First-principles data

1. C at the Σ3 (112)[1-10] symmetric tilt grain boundary in bcc Mo, one solute atom per 0.73 nm²: RPBE (remark: only its sign in r2SCAN was checked against measurements) Rice-Wang change in the work of separation per solute atom (negative if embrittling) (solute left where the cleavage finds it) 0.06 eV